Simulation summary

## Σ5 (001) twist grain boundary in diamond-cubic C
r2SCAN meta-GGA results
radius of the largest interstitial hole, to the nearest nucleus: 2.03 Å